formula & system & functional & remark & result \\
\hline
biaxially strained (+1.5%) clean Ge(001)-(2×1) & reaction SiH2Cl2(g) → SiH2Cl* + Cl* (dissociative adsorption; the two halves go to facing atoms of two dimer rows) at whichever two nearby dimer atoms give the lowest path (bare Ge and bare Ge), 2.64 nm² surface cell & RPBE//r2SCAN+rVV10 & r2SCAN+rVV10 missed its lab check on barriers & activation energy from the adsorbed state 0.06 eV; transition-state energy relative to the separated reactants 0.42 eV; reverse activation energy 0.83 eV; overall reaction barrier, maximum energy rise from any state to a subsequent state 0.42 eV \\
otherwise Cl-covered Si(001)-(2×1) with SB steps (rebonded) & reaction H* + H* → H2(g) (recombinative desorption) at two neighbouring rebonded atoms at a step's foot (Ge-H and Ge-H), 4.73 nm² surface cell & r2SCAN+rVV10 & this method missed its lab check on barriers; a state with two lone dangling bonds may have a lower, spin-polarized form & energy barrier 1.67 eV; reverse barrier from the adsorbed products 0.02 eV; overall energy barrier including desorption (largest rise from any state to a later one) 1.70 eV \\
H-Si(111) surface with each top Si atom singly terminated & etch step (*Si)3Si• + XeF2(g) → (*Si)3SiF + XeF(g) (the dangling bond taking F from XeF2), 1.15 nm² surface cell & r2SCAN+rVV10 & this method missed its lab check on barriers; no saddle was found; semilocal DFT tends to lower or remove radicals' barriers & activation energy Ea referenced to the path's starting point 0.00 eV \\
α-cristobalite SiO2(101) surface with 4.9 single silanols/nm² & etch step (*O)2SiF2 + PF5(g) → (*O)SiF3 + *OPF4 (PF5 breaking the Si-O back bond; once the site has reacted with 1 HF), 1.63 nm² surface cell & r2SCAN+rVV10 & this method missed its lab check on barriers; a barrierless path may exist & activation energy from the adsorbed state 1.48 eV; transition-state energy relative to the separated reactants 1.13 eV; reverse activation energy 0.89 eV; effective barrier (largest energy rise from an earlier to a later state along the pathway) 1.48 eV \\